Calculated properties

Task: estimate the rev-vdW-DF2 with HSE06 band edges result for the K_{i} defect in rutile stannic oxide (chemical potentials referenced to the elemental phases) (remark: a lower state may be missing; not checked against measurements).
Answer: formation energy ΔE_f with the Fermi level at the center of the bandgap 2.63 eV and preferred defect charge q with the electron chemical potential at mid-gap 1 e

Q: What does HSE06 give for C on Ga's site in β-Ga2O3 (C2/m) (on the 4i site with 4 O neighbours at a mean 1.85 Å, with the pure elements as reservoirs) (remark: not checked against measurements)?
A: The formation energy ΔE_f with the Fermi level at the center of the bandgap is 2.83 eV, the preferred defect charge q with the electron chemical potential at mid-gap is 1 e and the charge-state +1 formation energy (E_F at the VB maximum) is 0.71 eV.

Q: What does HSE06 give for the As_{Sb} defect in cubic gallium antimonide (chemical potentials referenced to the elemental phases) (remark: an unsure finite-size correction; not checked against measurements)?
A: The formation energy ΔE_f with the Fermi level at the center of the bandgap is -0.28 eV, the preferred defect charge q with the electron chemical potential at mid-gap is 0.00 e and the charge-state 0 formation energy (E_F at the VB maximum) is -0.28 eV.

Task: estimate the rev-vdW-DF2 with HSE06 band edges result for the As_{Al} defect in rhombohedral aluminium fluoride (chemical potentials referenced to the elemental phases) (remark: not checked against measurements).
Answer: formation energy ΔE_f with the Fermi level at the center of the bandgap 7.34 eV and preferred defect charge q with the electron chemical potential at mid-gap 0.00 e

Task: estimate the HSE06 result for the B_{Ce} defect in ceria (cerium dioxide) (#225) (chemical potentials referenced to the elemental phases) (remark: a hybrid suits this metal reservoir poorly; not checked against measurements).
Answer: formation energy ΔE_f with the Fermi level at the center of the bandgap 7.64 eV, preferred defect charge q with the electron chemical potential at mid-gap -1 e, charge-state +3 formation energy (E_F at the VB maximum) 2.87 eV and charge-state -1 formation energy (E_F at the VB maximum) 9.46 eV

Task: estimate the HSE06 result for the Cl_{O} defect in ferroelectric LN (chemical potentials referenced to the elemental phases) (remark: not checked against measurements).
Answer: formation energy ΔE_f with the Fermi level at the center of the bandgap 1.79 eV, preferred defect charge q with the electron chemical potential at mid-gap 1 e, charge-state +1 formation energy (E_F at the VB maximum) -0.82 eV and charge-state 0 formation energy (E_F at the VB maximum) 3.72 eV

Task: estimate the rev-vdW-DF2 with HSE06 band edges result for the Ta_{Zn} defect in wurtzite zinc(II) oxide (chemical potentials referenced to the elemental phases) (remark: an unsure finite-size correction; not checked against measurements).
Answer: formation energy ΔE_f with the Fermi level at the center of the bandgap -3.64 eV and preferred defect charge q with the electron chemical potential at mid-gap 3 e

Q: What does r2SCAN+rVV10 with HSE06 band edges give for the K_{Mo} defect in 2H-molybdenum disulphide (chemical potentials referenced to the elemental phases) (remark: not converged with the cell's size; a lower state may be missing; not checked against measurements)?
A: The formation energy ΔE_f with the Fermi level at the center of the bandgap is 6.97 eV and the preferred defect charge q with the electron chemical potential at mid-gap is -2 e.